Calculated properties

formula, system, functional, Wiberg bond order between the central Si and the leaving N, net atomic charge of the silicon centre from intrinsic atomic orbitals [e], IAO atomic charge on the departing N atom [e], "WBI(Si–O, forming)"
the first transition state in the aqueous cleavage of the Si-N bond of Si(OH)3-NHSiH3 (a cluster model of silicon nitride) by OH⁻, "3 further explicit waters, etchant at 1 mol/L, associative path; at this point: Si-O forms", ωB97M-V/SMD//B3LYP-D4, 0.76, 1.86, -1.20, 0.18